| formula | case | method | remark | common logarithm of the reaction probability per surface collision from the gas phase at 300 °C, layer blocking not included |
|---|---|---|---|---|
| reaction Ir(EtCp)(chd)* → Ir(cyclo[C(CHCH3)CHCHCHCH])(chd)* + H* on Ir(111) precovered with 3.7 NH per nm² | 1.61 nm² cell, chd: 1,3-cyclohexadiene | harmonic transition-state theory on r2SCAN+rVV10//rev-vdW-DF2 | the same calculation in rev-vdW-DF2 missed its lab check on clean surfaces' barriers; the layer has a lower arrangement that the search missed; the search may have missed a lower arrangement of the layer; any barrier to entering the layer is left out; may be too fast, as any rise to the separated fragments isn't counted | -3.2 |